Al3Co4Si (P4/mmm, #123)
functional: PBEsol
ħω_p (majority spin): 3.3 eV
N(EF) for majority spin: 0.29 per eV per atom
majority-spin electron–phonon coupling constant λ: 0.27
spin-resolved λtr for the majority channel: 0.29
minority-spin plasma energy: 2.3 eV
Fermi-level DOS of minority-spin electrons: 0.18 per eV per atom

YAuO3 (Pbcm), holes
functional: r²SCAN + SOC
largest ratio of power factor to scattering time at room temperature: 21 ×10¹⁰ W/(m K² s)
largest ratio of power factor to scattering time at 600 K: 28 ×10¹⁰ W/(m K² s)
largest ratio of power factor to scattering time at 900 K: 29 ×10¹⁰ W/(m K² s)